Cs3Fe2Br9 (P63/mmc, no. 194) by r2SCAN+U+rVV10 => mean electron mass 8.80 electron masses
Hf3Cu4Si2 (P-62m, no. 189) by r2SCAN meta-GGA (remark: metallic, and in good metals electrons carry most of the heat) => electronic thermal conductivity by Wiedemann Franz at 300 K 14 W/(m K), bulk over shear modulus 1.79, longitudinal sound speed 5.18 km/s, transverse sound speed 2.93 km/s, mean sound speed 3.26 km/s, Debye temperature 394 K, minimum lattice thermal conductivity 1.0 W/(m K)
Zr5Fe2Pd (I4/mcm) by r2SCAN meta-GGA => net moment 0.0 μB per atom
Cs2ReCl5F (I4mm, no. 107) by r2SCAN+rVV10 shifted to the HSE06 gap => refractive index at long wavelengths 1.78, electronic permittivity 3.15, refractive index at 589 nm 1.81, birefringence at long wavelengths 0.066, birefringence at 589 nm 0.080, Abbe number 27
Ni2PdAl3 (P4/mmm, no. 123) by r2SCAN meta-GGA => mean Bader basin volume (Ni) 18.0 Å³, mean Bader basin volume (Pd) 20.9 Å³, mean Bader basin volume (Al) 6.2 Å³
Ba2Cu4InGe3 (P-4m2, no. 115) by r2SCAN meta-GGA => electrons per atom (filled shells, Ba 5p) 6.0, band centre from the Fermi level (filled shells, Ba 5p) -13.11 eV, electrons per atom (filled shells, Cu 3d) 9.7, band centre from the Fermi level (filled shells, Cu 3d) -3.03 eV, electrons per atom (filled shells, In 5s) 1.4, band centre from the Fermi level (filled shells, In 5s) -5.36 eV
V2Fe3Ni3 (Pmmm, no. 47) by r2SCAN meta-GGA => volume 11 Å³ per atom
FrP7 (Pbcm, no. 57) by r2SCAN+rVV10 => electrons per atom (filled shells, P 3p) 3.4, band centre from the valence band top (filled shells, P 3p) -3.99 eV
C20H22B2N2O14 (P-1, no. 2) by r2SCAN+rVV10 => hole mass (along a) 1.1 m_e
MnCr2TeO8 (Cmmm, no. 65) by r2SCAN+U => mean spins with what they induce (Mn) 3 μB, mean spins with what they induce (Cr) 3 μB
CsKTl2Cl4 (P2/m, no. 10) by r2SCAN+rVV10 => hole mass (along b) 1.7 m_e, hole mass (at 10° from [101]) 1.7 m_e, hole mass (at 9° from [10−1]) 2.1 m_e
TiMnFeGe (F-43m, no. 216) by r2SCAN meta-GGA => electrons per atom (filled shells, Ge 4s) 1.4, band centre from the Fermi level (filled shells, Ge 4s) -10.06 eV, electrons per atom (filled shells, Ge 4p) 3.5, band centre from the Fermi level (filled shells, Ge 4p) -4.22 eV